Calculated properties

Ba3SrRu2O9 in C2/c, (001) facet | r²SCAN+rVV10 (remark: may be polar) | E_surf 1.27 J/m2
BaGeTeO6 in P312 | r²SCAN, of the electrons alone, at long wavelengths | birefringence 0.113 | n 1.801
LaAg2Bi2 in Cmcm, neutral vacancy on the La sublattice | r2SCAN meta-GGA | vacancy-induced change in total magnetic moment 0.00 μB
Pr2NiGe3 in P6/mmm | r2SCAN meta-GGA | average vacancy-set energy 1.85 eV
Zn2AlO2N in Cmc2_1 | QSGW | calculated E_gap 4.98 eV
MoCoP2 in P63/mmc, (10-13) surface, no spin | r2SCAN meta-GGA | work function Φ 4.90 eV
ScNiCu2 in R-3m | r2SCAN meta-GGA | average volume per atom 13.7 Å³/atom
Bi7AlSi8O28 in C2 | r²SCANh | total magnetic moment per atom 0.00 μB/atom
Cs2Li2ZrS4 in C222 | r²SCAN+rVV10 | total magnetic moment per atom 0.00 μB/atom
Na3Au2Bi3 in Cmcm | HSE06 with spin-orbit coupling | decrease in the HSE06 bandgap on including SOC 0.00 eV
LaTa3O9 in Pnma | r2SCAN meta-GGA | formation energy from the elements -3.31 eV per atom
LuBiO2 in R-3m, interstitial P | r2SCAN meta-GGA | interstitial phosphorus binding energy -2.51 eV | effective volume of one added phosphorus atom 16.3 Å³ | change in total magnetic moment of the cell on adding one P atom 0.00 μB